- rhombohedral Mg1 Pb2 Se5 Sn2 [R3m, No. 160], on the lattice of MgPb2Sn2S5: revTPSS theoretical energy gap 0.00 eV